We ran r2SCAN on Pt3Si (I4/mcm) and found that its R(450 nm) is 51 %, its R(550 nm) is 56 %, its R(633 nm) is 56 % and its R(650 nm) is 56 %.
We ran r2SCAN on Ra2PdO3 (Immm) and found that its formation energy is -2.04 eV/atom.
When SrAgGaF6 (P-31c) is calculated with r2SCAN, the n(Ag 4d) per atom summed over filled states is 10, the normalized first moment of the occupied Ag 4d projected density of states about the VBM is -0.60 eV, the n(Ga 4s) per atom summed over filled states is 0.4, the normalized first moment of the occupied Ga 4s projected density of states about the VBM is -6.94 eV, the n(Ga 4p) per atom summed over filled states is 0.5 and the normalized first moment of the occupied Ga 4p projected density of states about the VBM is -5.04 eV.
We ran r2SCAN on LiEu2IrO6 (P21/c) and found that its D(EF) is 0.68 per eV per atom.
When Ag2SnGeTe4 (Fmm2) is calculated with r²SCAN+rVV10, the electronic density of states N(EF) with SO coupling is 0.014 per eV per atom.
We ran r²SCAN+rVV10 on Tl2ZnBr4 (P21/m) and found that its normalized first moment of the occupied Br 4p projected density of states about the VBM is -1.58 eV.
We ran r²SCAN shifted to the HSE06 gap on K2Na2IO6 (C2/m) and found that its static refractive index n(0) is 1.96, its optical dielectric constant is 3.83, its birefringence in the long-wavelength limit is 0.506, its birefringence Δn at 589 nm is 0.766, its direct optical absorption onset E_onset at 1 μm⁻¹ is 1.25 eV and its calculated absorption onset relative to the band gap is 0.10 eV.
When Ta6W3Ru (P21/m) is calculated with r2SCAN, the elastic constant C11 is 360 GPa, the elastic constant C12 is 197 GPa, the elastic constant C13 is 193 GPa, the elastic constant C22 is 356 GPa, the elastic constant C23 is 200 GPa and the elastic constant C33 is 360 GPa.